DFT results

Q: What does HISS give for Cl on O's site in amorphous In-Ga-Zn oxide (In:Ga:Zn = 2:3:1) (at an O site originally bonded to Ga at 1.85 Å, Ga at 2.02 Å, In at 2.09 Å) (remark: a learned potential made the glass; not checked against measurements; one site in one model)?
A: The Fermi level, counted upwards from the conduction band minimum, at which the ion takes two electrons and parts into a neutral O vacancy and a distant ion (charge +1) is 0.21 eV.

Q: What does r²SCAN give for an O atom (bonded to 2 In and 2 Ga; 3.26 Å from the defect) at an O vacancy holding one H (charge -1; as H on metal; the missing O was bonded to 4 In; nearest metals In at 2.0 Å, In at 2.2 Å, In at 2.4 Å, In at 2.6 Å and Ga at 3.4 Å) in amorphous InGaO_x (In/Ga = 2/1) (remark: such values missed their lab check; a learned potential made the glass; it may ionize in a larger cell; metals trap two of the electrons, and in HSE06 such forms are almost never as stable as charge +1; includes a lasting rearrangement of the glass)?
A: The quadrupole coupling C_Q of ¹⁷O is -2.13 MHz and the field-gradient asymmetry η is 0.79.

Q: What does r²SCAN give for substitutional aluminum on the silicon site in the vicinity of the polar-face 4H-SiC/SiO$_{2}$ interface (SiO$_{2}$/4H-SiC(0001) (Si face) interface 1, site in the 4H-SiC 5.9 Å from the interface, 4 C neighbours) (remark: one site in one model; the same calculation in HSE06 missed its lab check)?
A: The transition level above valence band of 4H-SiC (0/-1) is 0.28 eV.

Task: estimate the ωB97X-D3(BJ) result for the product-side complex on the gas-phase ligand-exchange pathway from Mo(CH$_{2}$CHCH$_{2}$)$_{4}$ + Si$_{2}$H$_{6}$ to MoH(CH$_{2}$CHCH$_{2}$)$_{3}$ + CH$_{2}$CHCH$_{2}$SiH$_{2}$SiH$_{3}$ (2S+1 = 1).
Answer: Si-C distance (bond that the reaction forms) 1.90 Å and Si-C Mayer bond order (bond that the reaction forms) 1.03

Q: What does r2SCAN+rVV10 give for WCl$_{6}$ adsorbed on H-terminated Si(111), with one H on each top Si atom (not dissociated, surface concentration 0.87E14 cm-2) (remark: the gap nearly closes, so it's sensitive to the cell and method)?
A: The net Bader charge on the adsorbate is -0.18 e and the vacuum level shift on adsorption is 0.63 eV.

Task: estimate the HSE06 on r2SCAN geometries result for 4H-SiC (P63mc) doped with 7.6×10²⁰ cm⁻³ Ti (1.56% of the C sublattice) (r2SCAN cell dimensions of the dopant-free crystal, periodic neutral dopants, k site 4-fold coordinated by Si, local point group m, spin-orbit effects excluded) (remark: not checked against measurements).
Answer: mean energy of the Ti d level in the conduction band (above the valence band edge) 3.53 eV, bottom of the Ti d level in the conduction band (above the valence band edge) 3.29 eV, top of the Ti d level in the conduction band (above the valence band edge) 3.95 eV, filling of the Ti d level in the conduction band 0.0 % and share on Ti of the Ti d level in the conduction band 40 %

Q: What does HSE06 on r2SCAN geometries give for an In atom (bonded to 5 O; 3.68 Å from the defect) at an O vacancy holding one H (charge -1; as H on metal; the missing O was bonded to 1 Ga and 2 Zn; nearest metals Ga at 1.6 Å, Zn at 1.7 Å, Zn at 2.3 Å, Zn at 3.1 Å and Zn at 3.2 Å) in amorphous In-Ga-Zn oxide (In:Ga:Zn = 1:1:4) (remark: such values missed their lab check, which had only other elements; a learned potential made the glass; metals trap two of the electrons, and in HSE06 such forms are almost never as stable as charge +1)?
A: The quadrupole coupling C_Q of ¹¹⁵In is -286 MHz.

Task: estimate the PBEsol ΔSCF on r2SCAN+rVV10 geometries result for a C atom (bonded to 3 H and Si, and to Hf of the surface) of intact adsorbed SiMe4 on bare monoclinic-phase HfO$_{2}$ (001) substrate (0.95 nm⁻² coverage) (remark: its lab check passed, but had no case like this; the surface is metastable, as it has a lower form).
Answer: core-level C 1s binding energy (from the vacuum level of the adsorbate-free surface, calibrated to one measured line) 289.59 eV

Q: What does r²SCAN give for a Zn atom (bonded to 4 O; 3.75 Å from the defect) at interstitial H (charge -1; as a hydroxyl; nearest metals In at 2.3 Å, Zn at 2.3 Å, Zn at 2.6 Å, In at 2.7 Å and In at 2.8 Å) in amorphous In-Ga-Zn oxide (In:Ga:Zn = 3:1:1) (remark: such values missed their lab check; a learned potential made the glass; it may ionize in a larger cell; metals trap two of the electrons, and in HSE06 such forms are almost never as stable as charge +1)?
A: The quadrupole coupling C_Q of ⁶⁷Zn is -18.0 MHz and the field-gradient asymmetry η is 0.50.

Task: estimate the PBEsol result for polar orthorhombic (Pca21) HfO2 with Mg on 6.25% of the cation sites and compensating vacancies on 3.12% of the O sites (clamped to the polar phase's (111) plane at 0% biaxial strain, in its own lowest orientation, one quasi-random Hf30Mg2O62 cell) (remark: not checked against measurements).
Answer: shortest edge of the pseudocubic cell 5.028 Å, middle edge of the pseudocubic cell 5.046 Å and longest edge of the pseudocubic cell 5.214 Å

Task: estimate the HSE06 result for Si$_\text{P}$ in gallium phosphide (GaP) (most stable geometry for each charge state) (remark: not checked against measurements).
Answer: isotropic principal value of the elastic dipole (positive if it expands the crystal) (charge -1, Fermi level at the valence band top) 2.2 eV

Task: estimate the PBEsol result for wurtzite AlN with Ca on 8.33% of the cation sites and Hf on 8.33% of the cation sites ((0001) film at -3% biaxial strain, one quasi-random Al40Ca4Hf4N48 cell, uniform polarization reversal through the layered hexagonal structure) (remark: not checked against measurements).
Answer: switching barrier 552.1 meV per formula unit, energy of the reversed state relative to the start, with the dopants left in place 17.3 meV per formula unit and spontaneous polarization (half the charge switched along c) 138.0 μC/cm²

Q: What does rev-vdW-DF2 give for CHC(C)OH on Ir(100) (remark: this method missed its lab check)?
A: The formation energy (against CH4(g), H2O(g) and H2(g)) is 2.98 eV.

Task: estimate the RPBE//rev-vdW-DF2 result for the reaction W(CH3)6(g) + (CH3)2NNH2(g) → W(s) + CH3NCH2(g) + HCN(g) + 5 CH4(g) (remark: this method missed its lab check, putting depositions too far uphill).
Answer: electronic reaction energy -5.20 eV, reaction free energy with each gas at 1 bar (200 °C) -8.70 eV, reaction free energy with each gas at 1 bar (300 °C) -9.37 eV and reaction free energy with each gas at 1 bar (400 °C) -10.03 eV

Task: estimate the LAK on r2SCAN geometries result for a Zn atom (bonded to 4 O; 3.93 Å from the defect) at an O vacancy holding one H (charge +1; as H on metal; the missing O was bonded to 3 Ga; nearest metals Ga at 1.6 Å, Ga at 2.7 Å, Ga at 3.2 Å, Ga at 3.4 Å and Zn at 3.4 Å) in amorphous GaZnO_x (Ga/Zn = 2/1) (remark: such values missed their lab check; a learned potential made the glass).
Answer: quadrupole coupling C_Q of ⁶⁷Zn 19.2 MHz

Task: estimate the ωB97M-V//ωB97X-D3(BJ) result for the gas-phase dissociation BCl2(hfac)⁻ → BCl(hfac) + Cl⁻ (hfac: hexafluoroacetylacetonato) (remark: not checked against measurements).
Answer: dissociation energy at 0 K 2.05 eV

Task: estimate the r2SCAN-D4//ωB97X-D3(BJ) result for the gas-phase abstraction Sc(Me-amd)3 + CH3 → Sc(CH3NC(CH3)NCH2)(Me-amd)2 + CH4 (Me-amd: N,N'-dimethylacetamidinate) (remark: the same calculation in ωB97M-V missed its lab check on activation energies).
Answer: activation enthalpy at 298 K (from separated reactants, doublet path) 7.0 kJ/mol

Q: What does HSE06 band edges on the r2SCAN+rVV10 line-up give for a wurtzite-phase Al$_{0.86}$B$_{0.14}$N (0001) layer between two grounded N-terminated TaN (111) contacts (8 cation monolayers, zigzag-chain minority-cation order, rs-TaN epitaxially strained to the film, single-domain state) (remark: this method missed its lab check; an electrode reconstructed; an interface reacted)?
A: The electron barrier (interface that the polarization points away from) is 3.37 eV, the electron barrier (interface that the polarization points toward) is 4.09 eV, the hole barrier (interface that the polarization points away from) is 2.58 eV and the hole barrier (interface that the polarization points toward) is 1.86 eV.

Task: estimate the HSE06 result for a nearest-neighbor Si$_\text{B}$–V$_\text{B}$ pair in c-boron arsenide (most stable geometry for each charge state) (remark: not checked against measurements).
Answer: lowest principal value of the elastic dipole (positive if it expands the crystal) (charge -2, Fermi level at the valence band top) 8.3 eV, middle principal value of the elastic dipole (positive if it expands the crystal) (charge -2, Fermi level at the valence band top) 10.7 eV and highest principal value of the elastic dipole (positive if it expands the crystal) (charge -2, Fermi level at the valence band top) 11.0 eV

Q: What does HSE06 on r2SCAN geometries give for an In atom (bonded to 7 O; to 6 O without the defect; 3.81 Å from the defect) at an O vacancy holding two H (charge 0; as two H on metals; the missing O was bonded to 1 Ga and 3 Zn; nearest metals Zn at 1.9 Å, Zn at 2.0 Å, Zn at 2.5 Å, Ga at 3.2 Å and Zn at 3.3 Å) in amorphous oxide with a metal composition of In:Ga:Zn = 2:1:3 (remark: such values missed their lab check, which had only other elements; a learned potential made the glass)?
A: The quadrupole coupling C_Q of ¹¹⁵In is -222 MHz.

Task: estimate the r²SCAN result for a nearest-neighbor Ta$_\text{Zr}$–Y$_\text{Zr}$ pair in m-zirconia (charge state 0) (remark: such values missed their lab check).
Answer: initial-state O 1s binding-energy shift from the perfect crystal (one atom 4.2 Å from the defect's centre) -0.14 eV

Task: estimate the r2SCAN+rVV10 result for the ligand transfer F* + SOCl2 → Cl* + SOFCl, which hands Cl to a top Al atom (originally bonded to 4 F and 2 O) on AlOF (amorphous) (A = 1.39 nm² per surface cell) (remark: this method missed its lab check on barriers; a higher saddle may lie on the way; a lower path may exist; one site of one small amorphous model; the barrier may be largely the molecule's release from another site; the starting site has a lower form).
Answer: activation barrier (from the adsorbed state) 1.43 eV, transition-state energy (relative to the separated reactants) 0.43 eV and reverse barrier (from an intermediate) 0.03 eV

Q: What does PBEsol on HSE06 geometries give for a nearest-neighbor Sc$_\text{Al}$–N$_\text{i}$ pair in aluminum nitride (AlN) (charge +2, spin 1/2, about Cs symmetry, nucleus: Al with 4 N at 1.86 to 1.92 Å, 3.37 Å from the atom with the most spin, mean of 2 alike) (remark: the isotropic part lacks core polarization)?
A: The isotropic ²⁷Al hyperfine coupling a is 3.25 MHz and the axial ²⁷Al hyperfine coupling b (A∥ = a + 2b) is 0.38 MHz.

Q: What does r²SCAN give for an O atom (bonded to 3 Ga; 3.90 Å from the defect) at an O vacancy holding two H (charge +2; as one H on metal and a hydroxyl; the missing O was bonded to 2 Ga and 1 Zn; nearest metals Ga at 1.8 Å, Ga at 2.1 Å, Zn at 2.5 Å, Ga at 2.9 Å and Ga at 3.1 Å) in amorphous GaZnO_x (Ga/Zn = 5/1) (remark: such values missed their lab check; a learned potential made the glass)?
A: The quadrupole coupling C_Q of ¹⁷O is 5.81 MHz and the field-gradient asymmetry η is 0.10.